Computed values

Calculations on the etch step (*O)2Si(OH)2 + HF(g) → (*O)SiF(OH)2 + *OH (HF breaking the Si-O back bond; once the site has reacted with 1 H2O) on OH-terminated amorphous SiO2 (4.1 OH nm⁻²) (at the Si that starts bonded to O at 1.61, O at 1.63, O at 1.63 and O at 1.63 Å, whose 1.63 Å bond breaks, 1.45 nm² cell) with HSE06-D3(BJ)//r2SCAN+rVV10 (remark: r2SCAN+rVV10 missed its lab check on barriers; one patch of a glass that a learned potential made; one site of one small amorphous model; the surface is metastable, as it has a lower form) yield an activation barrier (from the adsorbed state) of 1.35 eV, a transition-state energy (relative to the separated reactants) of 0.79 eV and a reverse barrier of 1.12 eV.